Simulation summary

Compound, System, Functional, Remark, "Effect of solute on work of separation, per solute atom, Rice-Wang (positive = cohesion-enhancing, negative = embrittling), without solute rearrangement to other surface sites [eV]", "Change in ideal work of separation per area, solute remaining where cleavage leaves it [J/m^2]"
N at the fcc Rh Σ7 (321)[-111] symmetric tilt GB, one solute per 0.81 nm² of boundary area, r2SCAN, only its sign was checked against measurements; the host has moments that may be an artifact, -1.18, -0.23